Relaxed structures from a DFT study of the reaction W-O + H2S → W-SH + H-O of one molecule with one W-O bond in amorphous WO3

They can include metastable forms, forms that only their symmetry keeps from distorting, and reference structures, such as a clean host or a free molecule. Many lattices were held, and may come from another functional. Learned potentials proposed many of the starting structures, and made any amorphous part.

A cell of the film after the reaction (2 H, 81 O, 1 S and 27 W atoms), relaxed in r2SCAN+rVV10:
111
Lattice="11.4241 1.3302 -2.0647 1.1292 13.9252 0.4156 -1.9872 0.5118 13.5165" pbc="T T T"
O 11.447 9.097 -1.312
W 8.451 12.312 -0.939
O 8.646 2.642 -0.461
O 6.632 12.164 -0.458
O 5.12 5.9 0.023
O 4.008 9.713 -0.021
O 9.225 11.169 0.045
O 6.764 8.999 0.098
O 8.578 13.931 0.175
W 7.362 1.788 0.259
W 1.598 8.359 0.602
O 4.419 12.603 0.815
O 2.692 6.88 0.908
W 5.384 9.265 1.055
O 6.307 3.004 1.215
W 4.271 5.954 1.494
O 3.751 4.236 1.666
O 8.203 1.418 1.926
O 5.019 7.768 2.022
O 5.788 10.68 2.16
O 6.549 13.367 2.211
O 4.33 1.819 2.301
O 2.02 9.182 2.262
W 5.12 12.483 2.515
O 0.759 11.669 2.63
W 5.341 3.377 2.829
O 5.638 5.203 2.804
O 1.558 2.262 3.215
O 9.83 9.563 3.343
O 3.483 11.251 3.253
O 4.077 13.768 3.395
O 3.153 6.329 3.478
W 1.823 10.638 3.462
W 3.042 1.608 3.704
O 6.763 2.63 3.717
W 8.338 1.348 3.765
O 10.375 6.218 4.087
O 9.552 2.529 4.249
O 10.645 13.865 4.174
O 4.118 3.164 4.259
O 0.839 9.365 4.524
O 5.891 12.118 4.456
O 8.074 13.771 4.456
O 0.538 6.678 4.633
W 2.39 6.012 5.01
O 1.478 4.391 5.123
O 8.441 11.179 5.274
O 1.738 11.54 5.285
O 2.965 1.064 5.484
W 0.08 8.126 5.648
W 7.159 12.649 5.571
O 7.98 1.383 5.75
O 3.81 5.261 5.993
O 0.557 2.234 6.142
O 2.406 7.46 6.134
W 10.048 11.566 6.102
O 6.476 14.272 6.335
W 0.335 4.058 6.676
O 0.001 10.031 6.881
W 1.063 11.857 6.924
O 8.878 12.922 6.911
W 4.108 1.057 7.103
O 1.419 13.619 7.129
O 6.509 11.826 7.167
O 3.398 2.88 7.259
O 10.294 10.411 7.314
O 0.233 7.501 7.437
W 9.954 14.492 7.496
O 1.48 5.15 7.633
W 0.02 1.342 7.739
W 3.991 4.599 7.746
O 5.678 4.521 7.834
O 2.294 11.253 8.028
O -0.449 3.107 8.191
O 5.414 1.542 8.277
O 3.556 6.329 8.414
W 1.851 7.151 8.408
O 4.686 13.581 8.353
O 1.494 1.243 8.586
O -0.216 11.793 8.577
O 2.494 8.836 8.734
O 9.065 15.297 8.781
O 4.757 10.77 9.033
O 10.342 13.003 8.952
W 6.449 11.636 9.073
O 7.586 10.391 9.203
O 7.516 13.203 9.286
O 0.031 14.249 9.392
O 3.605 3.977 9.613
O 1.216 6.721 9.916
W 3.134 10.302 9.882
O 6.256 2.891 10.163
W 7.67 14.84 10.269
H 8.769 2.662 10.443
O 1.343 10.426 10.6
W 4.841 3.73 10.921
O 3.259 11.995 10.893
O 3.773 9.237 11.026
O 6.102 11.918 10.977
O 6.18 14.543 11.187
O 5.339 5.274 11.423
S 9.635 15.436 11.508
O 8.195 13.354 11.701
H 9.084 12.926 11.784
O 2.915 14.624 11.894
W 0.177 10.891 11.986
O 4.133 2.738 12.296
O -0.051 8.983 12.259
O 1.093 12.474 12.262
W 2.909 13.016 12.416
O -0.729 10.825 13.638

A cell of the film with the gas or its products, at a minimum along the reaction's path (2 H, 81 O, 1 S and 27 W atoms), relaxed in r2SCAN+rVV10:
111
Lattice="13.3709 -1.4436 -0.6375 -1.4466 11.2492 -0.8458 -0.6031 -0.8131 14.2125" pbc="T T T"
O 10.557 9.316 -0.98
W 5.138 8.312 -0.706
O 10.781 0.529 -0.611
O 1.778 6.732 -0.586
O 6.562 4.568 -0.535
O 12.223 4.567 -0.259
O -0.169 8.384 -0.314
W 1.583 8.774 -0.075
H 12.161 2.268 -0.043
O 5.897 6.997 0.036
O 6.009 9.743 0.124
O 3.488 8.443 0.163
O 2.13 1.779 0.295
W 7.172 0.305 0.356
H 12.939 0.567 0.519
O 1.563 10.514 0.489
O 4.524 2.79 0.741
S 0.004 3.269 0.957
W 3.746 1.116 1.118
O 5.481 0.462 1.337
O 8.22 1.084 1.432
O 1.441 8.271 1.901
O 6.074 7.448 2.665
O 3.265 1.428 2.839
O 3.449 9.853 3.121
W 1.858 9.291 3.342
O 2.246 -0.475 4.331
W 6.093 7.116 4.326
O 3.172 3.367 4.47
O 6.87 5.408 4.521
O 4.407 5.981 4.492
W 2.494 1.449 4.698
O 7.669 7.904 4.922
O 1.761 8.333 4.86
O 0.872 1.886 4.98
O 5.05 8.584 5.112
W 3.655 4.7 5.545
O 2.084 5.805 5.557
O 8.006 3.215 5.82
O -0.366 6.93 5.945
O 3.286 1.264 6.21
O 5.296 4.169 6.197
W 7.216 4.642 6.257
O 8.559 5.942 6.4
W 1.228 7.213 6.45
O 5.959 6.778 6.666
W 8.148 7.799 6.817
O 9.669 8.545 6.888
O 3.309 7.716 7.02
W 4.965 8.377 6.956
O 6.888 9.093 7.137
O 2.901 4.237 7.228
O 0.882 8.924 7.319
O 1.261 6.143 8.032
O 8.055 0.846 8.201
O 7.298 4.565 8.174
O 11.931 4.132 8.34
O 6.029 -1.141 8.472
O 0.553 3.511 8.533
O 7.906 7.092 8.635
W 0.045 9.864 8.681
W 1.89 4.525 8.785
O 5.219 7.902 8.937
O -0.999 8.282 9.094
O 0.17 -0.382 9.18
O 5.253 1.313 9.15
O 2.731 0.161 9.297
W 11.568 5.449 9.348
W 7.011 0.242 9.387
O 9.776 5.441 9.39
O 3.547 5.695 9.414
O 2.994 2.958 9.508
W 7.684 5.607 9.713
W 3.742 1.441 10.111
O 5.959 5.708 10.194
W 4.439 6.988 10.236
O 3.026 8.234 10.349
O 8.002 -0.829 10.43
O 0.684 9.837 10.405
O 8.011 4.054 10.746
O 1.512 4.971 10.675
O 7.279 1.583 10.771
O 8.796 9.088 10.832
O 11.145 7.353 10.865
O 4.507 -0.2 11.136
O 9.744 0.911 11.279
O 8.151 6.634 11.268
W 2.406 9.746 11.361
O 4.681 2.372 11.547
W 8.713 2.529 11.532
O 10.398 3.442 11.565
O -0.993 6.385 11.587
O 2.204 1.424 11.705
O 5.367 7.585 11.806
W 9.674 7.617 11.786
O 3.378 6.2 12.127
W 9.326 -0.662 12.173
O -0.471 0.825 12.332
W 2.035 4.923 12.434
O 1.305 8.412 12.43
O 3.81 9.42 12.486
O 0.637 3.509 12.605
W 11.319 4.741 12.595
W 0.872 1.709 12.898
O 9.96 5.865 12.885
O 7.706 -0.841 13.054
O 8.321 2.515 13.182
O 3.188 3.751 13.211
W 4.834 2.539 13.368
O 3.306 -0.281 13.484
O 5.878 1.007 13.587

A cell of the film with the gas or its products, at a minimum along the reaction's path (2 H, 81 O, 1 S and 27 W atoms), relaxed in r2SCAN+rVV10:
111
Lattice="13.3709 -1.4436 -0.6375 -1.4466 11.2492 -0.8458 -0.6031 -0.8131 14.2125" pbc="T T T"
O 10.686 9.432 -1.034
W 5.215 8.341 -0.662
O 10.863 0.597 -0.547
O 6.37 1.815 -0.503
O 6.311 4.573 -0.334
O -0.131 8.207 -0.158
O 6.124 7.092 0.02
W 1.627 8.635 -0.03
S 0.243 3.907 0.07
O 11.7 4.796 0.155
O 3.538 8.287 0.175
O 5.982 9.778 0.24
O 1.923 1.499 0.267
W 7.094 0.345 0.492
O 1.557 10.359 0.571
O 4.277 2.698 0.74
H -0.192 3.043 1.008
W 3.618 0.997 1.147
O 5.373 0.44 1.437
O 8.065 1.148 1.619
O 1.554 8.132 1.961
O 5.945 7.382 2.672
O 3.071 1.36 2.84
O 3.473 9.88 3.097
W 1.915 9.245 3.343
O 0.785 10.674 3.511
W 6.022 7.075 4.337
O 3.153 3.28 4.517
O 6.804 5.375 4.545
O 4.348 5.924 4.517
W 2.508 1.343 4.764
O 7.604 7.886 4.884
O 1.885 8.324 4.891
O 4.987 8.553 5.126
O 0.932 1.761 5.256
W 3.607 4.642 5.57
O 2.046 5.759 5.565
O 7.946 3.207 5.874
O -0.349 7.007 5.87
O 3.472 1.113 6.166
O 5.239 4.169 6.269
W 7.173 4.647 6.299
O 8.529 5.939 6.378
W 1.241 7.224 6.418
O 5.95 6.771 6.675
W 8.122 7.803 6.768
O 9.639 8.559 6.784
W 4.945 8.373 6.972
O 3.309 7.657 7.069
O 6.862 9.093 7.121
O 2.806 4.161 7.245
O 0.91 8.913 7.34
O 1.199 6.128 7.993
O 7.296 4.599 8.207
O 7.987 0.818 8.299
O 5.992 -1.17 8.513
O 11.927 4.024 8.543
O 7.934 7.118 8.607
W 0.061 9.786 8.738
W 1.891 4.599 8.813
O 0.547 3.544 8.853
O 5.239 7.899 8.957
O -0.882 8.155 9.169
O 0.133 -0.528 9.254
O 5.176 1.286 9.253
O 2.664 0.164 9.393
O 9.777 5.448 9.417
O 3.583 5.681 9.382
W 6.922 0.236 9.477
W 11.581 5.405 9.472
O 2.961 3.011 9.663
W 7.754 5.66 9.726
W 3.658 1.454 10.226
O 6.003 5.718 10.233
W 4.512 6.946 10.247
O 3.058 8.167 10.43
O 0.717 9.763 10.461
O 7.887 -0.808 10.564
O 1.489 5.321 10.624
O 7.216 1.629 10.821
O 8.026 4.107 10.79
O 11.143 7.432 10.798
O 8.756 9.19 10.868
H 0.293 3.399 11.046
O 4.527 -0.245 11.21
O 8.173 6.725 11.239
O 9.659 0.968 11.371
W 2.433 9.683 11.395
O 4.712 2.386 11.612
W 8.602 2.572 11.632
O 2.324 1.324 11.808
O 10.326 3.433 11.813
O -1.127 6.395 11.752
O 5.373 7.635 11.825
W 9.71 7.736 11.755
O 0.769 3.364 11.899
O 3.525 6.058 12.143
O -0.385 0.596 12.233
W 9.303 -0.581 12.308
W 2.085 4.937 12.316
O 1.316 8.309 12.491
O 3.815 9.403 12.574
W 0.84 1.548 12.917
W 11.163 4.751 12.851
O 9.927 6.026 12.882
O 7.715 -0.75 13.245
O 2.989 3.608 13.181
O 8.11 2.575 13.256
W 4.68 2.501 13.435
O 3.255 -0.405 13.551
O 1.178 5.786 13.559

A cell of the film after the reaction (2 H, 81 O, 1 S and 27 W atoms), relaxed in r2SCAN+rVV10:
111
Lattice="13.3709 -1.4436 -0.6375 -1.4466 11.2492 -0.8458 -0.6031 -0.8131 14.2125" pbc="T T T"
O 10.57 9.326 -0.956
W 5.198 8.306 -0.661
O 10.908 0.606 -0.558
O 1.749 6.601 -0.591
O 6.408 1.793 -0.488
O 6.321 4.531 -0.294
O -0.157 8.296 -0.253
O 12.032 4.6 -0.147
O 6.086 7.042 0.022
W 1.608 8.615 -0.032
O 3.537 8.278 0.193
O 6.004 9.738 0.23
O 1.965 1.29 0.268
H 0.171 4.674 0.252
W 7.133 0.302 0.5
O 1.615 10.341 0.604
O 4.264 2.668 0.738
S 0.833 3.627 0.763
W 3.651 0.947 1.19
O 5.421 0.418 1.449
O 8.109 1.1 1.625
O 1.47 8.125 1.947
O 5.899 7.452 2.649
O 3.12 1.355 2.87
O 3.419 9.825 3.11
W 1.843 9.231 3.342
O 0.755 10.691 3.513
W 5.983 7.119 4.309
O 3.118 3.294 4.518
O 6.785 5.421 4.483
O 4.322 5.947 4.49
W 2.471 1.362 4.774
O 7.565 7.929 4.86
O 1.784 8.308 4.886
O 4.948 8.582 5.118
O 0.886 1.778 5.232
W 3.599 4.659 5.553
O 2.035 5.767 5.587
O 7.966 3.243 5.766
O -0.388 6.953 5.944
O 3.399 1.134 6.199
O 5.251 4.173 6.202
W 7.176 4.666 6.214
O 8.517 5.975 6.316
W 1.207 7.211 6.457
O 5.92 6.786 6.642
W 8.1 7.827 6.739
O 9.611 8.594 6.757
W 4.918 8.382 6.963
O 3.277 7.682 7.062
O 6.834 9.107 7.109
O 2.851 4.179 7.251
O 0.87 8.912 7.351
O 1.219 6.121 8.033
O 7.303 4.599 8.121
O 7.984 0.83 8.332
O 11.925 4.019 8.445
O 5.971 -1.162 8.519
O 7.924 7.117 8.571
O 0.544 3.501 8.703
W 1.885 4.546 8.806
W 0.06 9.813 8.76
O 5.224 7.892 8.938
O -0.907 8.161 9.159
O 0.109 -0.516 9.333
O 5.163 1.291 9.262
O 2.657 0.155 9.407
O 9.785 5.45 9.359
W 11.581 5.381 9.4
O 3.561 5.663 9.416
W 6.92 0.215 9.495
O 2.942 2.977 9.655
W 7.733 5.635 9.658
W 3.663 1.442 10.248
O 5.996 5.704 10.163
W 4.494 6.945 10.233
O 3.055 8.16 10.418
O 0.716 9.743 10.477
O 7.897 -0.835 10.557
O 8.002 4.046 10.661
O 1.471 5.146 10.656
O 7.186 1.583 10.868
O 11.135 7.37 10.886
O 8.752 9.137 10.9
O 4.526 -0.257 11.195
O 8.173 6.641 11.216
H 0.129 3.384 11.313
O 9.667 0.953 11.355
W 2.449 9.681 11.411
O 4.699 2.358 11.632
W 8.609 2.56 11.569
O 10.325 3.464 11.622
O -1.047 6.352 11.671
O 2.268 1.338 11.849
O 5.373 7.561 11.821
W 9.666 7.663 11.798
O 0.584 3.393 12.174
O 3.45 6.086 12.167
W 9.342 -0.597 12.314
O -0.528 0.814 12.39
W 2.059 4.921 12.377
O 1.345 8.315 12.504
O 3.858 9.37 12.555
W 11.216 4.747 12.671
O 9.902 5.922 12.925
W 0.854 1.549 13.051
O 7.755 -0.765 13.246
O 8.174 2.654 13.206
O 3.022 3.62 13.171
W 4.7 2.456 13.463
O 3.339 -0.402 13.554

A cell of the film after the gas was taken out (81 O and 27 W atoms), relaxed in r2SCAN+rVV10:
108
Lattice="13.3709 -1.4436 -0.6375 -1.4466 11.2492 -0.8458 -0.6031 -0.8131 14.2125" pbc="T T T"
O 10.538 9.166 -0.866
W 5.067 8.361 -0.685
O 6.542 4.604 -0.603
O 1.717 6.748 -0.649
O 10.964 0.544 -0.521
O -0.231 8.376 -0.358
O 12.285 4.472 -0.341
W 1.496 8.826 -0.12
O 5.797 7.032 0.062
O 3.398 8.487 0.132
O 5.901 9.783 0.181
O 1.992 1.975 0.254
W 7.096 0.36 0.426
O 1.427 10.568 0.413
O 4.469 2.817 0.669
W 3.631 1.185 1.045
O 5.337 0.493 1.306
O 8.015 1.153 1.603
O 1.378 8.323 1.858
O 6.243 7.438 2.691
O 3.124 1.484 2.756
O 3.454 9.809 3.07
W 1.85 9.296 3.313
O 2.28 -0.444 4.331
O 3.236 3.389 4.405
W 6.195 7.113 4.353
O 4.483 5.994 4.465
O 6.943 5.398 4.571
W 2.583 1.469 4.7
O 1.751 8.325 4.823
O 7.754 7.889 5.001
O 5.127 8.584 5.108
O 1.028 1.908 5.235
W 3.697 4.718 5.494
O 2.121 5.81 5.497
O 8.02 3.194 5.915
O -0.351 6.89 5.897
O 3.579 1.255 6.082
O 5.311 4.173 6.197
W 7.231 4.63 6.32
W 1.236 7.187 6.41
O 8.581 5.917 6.502
O 5.983 6.769 6.686
W 8.172 7.776 6.913
W 4.984 8.369 6.946
O 3.327 7.713 6.98
O 9.699 8.503 7.054
O 2.901 4.231 7.16
O 6.912 9.076 7.193
O 0.874 8.885 7.288
O 1.271 6.108 7.982
O 7.241 4.56 8.237
O 8.223 0.733 8.329
O 11.893 4.249 8.261
O 6.064 -1.164 8.485
O 0.577 3.481 8.514
W 0.047 9.888 8.608
W 1.925 4.488 8.729
O 7.858 7.075 8.716
O 5.198 7.878 8.943
O 0.245 -0.295 9.034
O 5.358 1.279 9.124
O -1.072 8.391 9.087
O 2.824 0.135 9.184
W 11.525 5.517 9.33
O 3.089 2.956 9.384
O 9.735 5.45 9.429
O 3.494 5.721 9.417
W 7.092 0.162 9.452
W 7.639 5.583 9.788
W 3.808 1.426 10.007
W 4.415 6.991 10.249
O 5.902 5.698 10.27
O 0.674 9.903 10.336
O 3.006 8.264 10.355
O 7.977 -0.908 10.568
O 1.501 4.869 10.664
O 7.294 1.537 10.813
O 7.992 4.02 10.778
O 11.117 7.32 10.92
O 8.783 9.048 10.972
O 4.501 -0.18 11.121
O 8.097 6.594 11.344
W 2.371 9.771 11.332
O 9.748 0.858 11.358
O 2.253 1.457 11.482
O 4.709 2.378 11.491
O 10.41 3.376 11.493
O -1.005 6.373 11.524
W 8.72 2.493 11.557
O 5.295 7.645 11.833
W 9.649 7.537 11.868
O 3.332 6.205 12.119
W 9.4 -0.662 12.349
O -0.43 0.83 12.256
W 2.008 4.929 12.409
O 1.247 8.446 12.38
W 11.327 4.661 12.544
O 3.751 9.515 12.494
W 0.974 1.676 12.728
O 0.595 3.447 12.703
O 9.936 5.736 12.879
O 3.168 3.734 13.148
O 8.343 2.522 13.21
O 7.789 -0.778 13.256
W 4.823 2.564 13.303
O 3.15 -0.225 13.421
O 5.858 1.03 13.595
